Computed values

Calculations on MgPdTe (F-43m) with r2SCAN yield a magnetization M of 0.0 μB per atom.

With r²SCAN+rVV10, we obtain for cubic LiAt (No. 225) a magnetization M of 0.0 μB per atom.

With r²SCAN+rVV10, we obtain for orthorhombic Be2K2TeS4 (No. 63) a magnetization M of 0.0 μB per atom.

With r²SCAN+rVV10, we obtain for trigonal ZnSrSbH (No. 156) a magnetization M of 0.0 μB per atom.

Calculations on trigonal K2Rb2I (No. 164) with r²SCAN+rVV10 yield a magnetization M of 0.0 μB per atom.

Calculations on Rb4SrCd4O7 (C2/c) with r2SCAN yield a magnetization M of 0.0 μB per atom.

Calculations on TlOCl (Pmmn) with HSE06+D3 yield a magnetization M of 0.0 μB per atom.

With PBEsol, we obtain for NaCl-type CuBr a magnetization M of 0.0 μB per atom.